DFT results

clean Ge(111)-2×2 with adatoms, neutral As atom on Ge's site, 1.66 nm² cell
functional: HSE06-D3(BJ)//r²SCAN+rVV10
remark: r2SCAN+rVV10 missed its lab check; its electronic state is in doubt
segregation energy from the sixth atomic layer to the top atomic layer (a site that bears an adatom) (negative if favourable): -0.62 eV

GaN in the NaCl (B1) structure containing 16.7% yttrium on the metal sites, fully relaxed, single Ga₄₀Y₈N₄₈ SQS
functional: GGA-PBEsol
remark: not checked against measurements
lattice constant a: 4.421 Å

a free-standing (100) film of 6 cation layers cut from monoclinic (P21/c) Hf0.5Zr0.5O2, Hf and Zr in alternate planes, with 2 × (O replaced by 2 F) on each face per 27 Å² cell
functional: r²SCAN+rVV10
remark: not checked against measurements
average bond length of 2-fold coordinated surface F: 2.14 Å
average Bader charge on surface F atoms bonded to 2 cations: -0.75 e
average bond length of 4-fold coordinated surface O: 2.20 Å
average Bader charge on surface O atoms bonded to 4 cations: -1.34 e

monoclinic ZrO₂, C on the O site neighboring F on the O site, charge -1, on the O site with 4 Zr at 2.15 to 2.27 Å and the O site with 3 Zr at 2.05 to 2.16 Å, atom: F with 3 Zr at 2.11 to 2.35 Å, 3 O at 2.56 to 2.71 Å and 1 C at 2.61 Å, part of the defect
functional: r²SCAN ΔSCF
remark: such values missed their lab check, which had only other elements
F 1s core-level shift with respect to F_O in the +1 charge state: -0.82 eV
F 1s BE shift due to initial-state effects, relative to the F-on-O defect at q = +1: -0.71 eV
final-state contribution to the F 1s core-level shift relative to F on the O site in charge state +1: -0.11 eV

gas-phase dissociative electron attachment e⁻ + GaEtCl2 → GaCl2⁻ + C2H5
functional: PBE0-D3(BJ)//ωB97X-D3(BJ)
remark: not checked against measurements
thermodynamic threshold (T = 0 K): -0.07 eV

amorphous InGaZnO4, Ga atom (bonded to 4 O; 3.02 Å from the defect) at interstitial H (charge -1; as a hydroxyl; nearest metals Zn at 2.4 Å, Zn at 2.6 Å, In at 2.8 Å, In at 2.8 Å and In at 2.9 Å)
functional: r²SCAN
remark: such values missed their lab check; a learned potential made the glass; it may ionize in a larger cell; metals trap two of the electrons, and in HSE06 such forms are almost never as stable as charge +1
quadrupole interaction constant C_Q of the ⁷¹Ga nucleus: 18.0 MHz
quadrupole asymmetry parameter η: 0.32

H interstitial in 1:1:4 (In:Ga:Zn) amorphous In-Ga-Zn oxide, average over samples
functional: HISS + transition-state theory with r²SCAN prefactors
remark: a learned potential made the glass; the activation energy is too high, to judge by measurements
diffusion activation energy of the defect (charge state +1, 100–400 °C): 1.35 eV

CHCF(ads) → CCF(ads) + H(ads) on the Ir(111) surface
functional: r²SCAN+rVV10//rev-vdW-DF2
remark: the same calculation in rev-vdW-DF2 missed its lab check
forward activation barrier from the adsorbed reactant: 1.49 eV
Ea,app (from the gas-phase reactant): -2.62 eV

alpha-quartz SiO₂ [P3₂21], N on the O site, N↑ − N↓ equivalent to 2 μB at q = +1 and 1 μB at q = 0
functional: r²SCAN
remark: from an extrapolated curve; such barriers missed their lab check, and real ones can be far lower
classical barrier for hole capture at charge state 0 (configuration-coordinate diagram): 0.08 eV
Marcus hole-capture barrier, q = 0: 0.10 eV

isolated Ti⁰–Lu⁰ atom pair, lowest-lying state found, measured from the free-atom dissociation limit
functional: scalar-relativistic LDA
remark: not checked against measurements
V(r = 0.3 Å): 8780.6 eV
V(r = 0.35 Å): 5839.0 eV
V(r = 0.4 Å): 3978.5 eV
V(r = 0.45 Å): 2758.1 eV
V(r = 0.5 Å): 1959.7 eV
V(r = 0.6 Å): 1060.0 eV

isolated Nb⁰–Pd⁰ atom pair, lowest state identified, spin-unrestricted SCF
functional: scalar-relativistic Hartree-Fock
remark: unlike r2SCAN's
difference between the numbers of majority- and minority-spin electrons at 0.4 Å: 3
difference between the numbers of majority- and minority-spin electrons at 0.45 Å: 3
difference between the numbers of majority- and minority-spin electrons at 0.7 Å: 5

gas-phase dissociative ionization e⁻ + ZrCl(OMe)3 → Zr(OMe)3 + Cl⁺ + 2 e⁻
functional: B2GP-PLYP-D3(BJ)//ωB97X-D3(BJ)
remark: not checked against measurements
thermodynamic threshold (T = 0 K): 18.11 eV